Computed values

Compound, Space group, System, Functional, Remark, IP [eV]
ordered Cs0.5K0.5C, #62, "(010) face, 11.7 Å thick layer", rev-vdW-DF2, -, 3.48
BaMgS2, #59, "(100) face, 12.5 Å thick layer", DFT-HSE06, -, 5.34
CdSn3Se4, #123, "(110) face, 11.8 Å thick layer", DFT-r2SCAN, -, 4.33
BaZnO2, Pna21, "(110) surface, 9.6 Å film", optB88-vdW, -, 2.92
Cs2BaCd2O4, #12, "(010) face, 5.9 Å thick layer", DFT (LDA), -, 3.48
Sn2InSbSe5, Cmc21, "sheet, 2 layers", HSE12s, -, 4.91
CsThS2F, #11, "(010) face, 8.4 Å thick layer", DFT-PBEsol, -, 4.51
MgCu2SiSe3Te, Cm, "(010) surface, 8.2 Å film", DFT-HSE06, -, 6.15
ordered Cd0.75Zn0.25S0.75Te0.25, #8, "(010) face, 8.3 Å thick layer", EV93, -, 5.49
Ta2SnO6, #12, "(110) face, 10.6 Å thick layer", DFT-PBEsol, -, 7.11
yttrium(III) selenide, #15, "(010) face, 18.0 Å thick layer", DFT-PBEsol, -, 5.31
zinc tungstate, -, "slab model of the (001) surface, thickness ≈ 8 Å, indexed as {101} in the underlying tetragonal cell", DFT-r2SCAN, -, 7.41
Ca4MgTe5, #166, "(11-20) face, 4.4 Å thick layer", DFT (LDA), -, 5.05
NaMgSb, #129, "(101) face, 11.8 Å thick layer", PBEsol+D3(BJ), -, 4.67
GdZnPO, #166, "(11-20) face, 5.8 Å thick layer", DFT-r2SCAN, -, 4.28
ordered Ga0.5Al0.5As0.5Sb0.5, #26, "(010) face, 14.4 Å thick layer", TASK, -, 4.80
Fr2Pd3Te4, #69, "(110) face, 11.9 Å thick layer", MS0, -, 3.29
Ca2PF, #59, "(010) face, 4.2 Å thick layer", HSE12s, -, 2.69
BaScAuTe3, Cmcm, "(110) surface, 8.3 Å film", DFT-r2SCAN, -, 4.44
lithium peroxide, #62, "(001) face, 15.4 Å thick layer", DFT-r2SCAN, -, 4.17
InSbS4, #10, "2D sheet, thickness of 2 layers", r²SCAN-L, -, 6.43
GeTe, -, "(100) film, about 12 Å thick, with Pb for the outermost Ge", DFT-PBEsol, -, 4.17
CsTl2NbTe4, #121, "(001) face, 9.0 Å thick layer", HLE16, -, 6.31
zinc bromide, -, "neutral vacant Zn site (Va_Zn) in a sheet, 36-atom host supercell", DFT-HSE06, -, 7.27
cesium tetrachloroaluminate, #62, "(100) face, 17.5 Å thick layer", DFT-r2SCAN, -, 7.21
HfSeTe, -, "neutral vacant Hf site (Va_Hf) (next to 4 Se and 2 Te) in a sheet, 27-atom host supercell", DFT-PBEsol, doubtful, 5.22
SbS2, #12, "2D sheet, 1 monolayer", rVV10, -, 4.90
ordered Hg0.25Zn0.75Te, #8, "(010) face, 8.7 Å thick layer", DFT-PBEsol, -, 5.13
SrAs2O6, #193, "(10-11) face, 5.9 Å thick layer", DFT-HSE06, -, 8.25
ordered Mg0.5Cd0.5S0.5Te0.5, #160, "(11-20) face, 8.6 Å thick layer", HISS+SOC, -, 6.12
SnB2O3F2, #157, "2D sheet, 1 monolayer", HISS, doubtful, 12.03
InGa2As2Sb, Cm, "(010) surface, 4.2 Å film", WC, -, 4.99